Calculated properties

Crystal & System & Functional & Remark & Result \\
\hline
Ir(hfac)(CO)2 adsorbed on Ir(211) precovered with 7.7 O per nm² & 1.82 nm² cell, hfac: hexafluoroacetylacetonate & r2SCAN+rVV10//rev-vdW-DF2 & the same calculation in rev-vdW-DF2 missed its lab check on clean surfaces & adsorption energy ΔE_ads (exothermic negative) -2.01 eV \\
single gas-phase pair of neutral Os and Ir atoms & lowest state found, E(AB) − E(A) − E(B) & scalar-relativistic LDA & not checked against measurements; lacks spin-orbit coupling, which matters here & interaction energy at a separation of 1.8 Å -3.201 eV; interaction energy at a separation of 2 Å -5.916 eV \\
m-hafnium(IV) oxide & (Mg(Hf) + C(O)) complex, charge 0, spin 1, on the O site with 3 Hf at a mean 2.08 Å, about C1 symmetry, nucleus: O with 1 C at 1.33 Å, 1 Mg at 2.15 Å and 2 Hf at 2.18 to 2.73 Å, 1.33 Å from the atom with the most spin & r2SCAN on HSE06 geometries & the ground state is unsure; in a test radical the isotropic part was over 25% off the all-electron value & a_iso(¹⁷O) -25.1 MHz; axial component of the ¹⁷O hyperfine tensor, (A∥ − A_iso)/2 11.9 MHz \\
amorphous oxide with a metal composition of In:Ga:Zn = 2:1:3 & O atom (bonded to 3 Zn; to 1 In and 3 Zn without the defect; 1.49 Å from the defect) at interstitial H (charge +1; as a hydroxyl; nearest metals In at 2.4 Å, Zn at 2.4 Å, Zn at 2.5 Å, Zn at 2.6 Å and Zn at 2.7 Å) & DFT-r2SCAN & such values missed their lab check; a learned potential made the glass & C_Q (e²qQ/h) of ¹⁷O -3.14 MHz; electric field gradient asymmetry parameter 0.81 \\